Simulation summary

1. Cu2CdSiTe4 (Ama2): PBEsol median ħω of optical transitions 2.834 eV, relative energy E_rel (reference: I-42m ordering) 26.89 meV atom⁻¹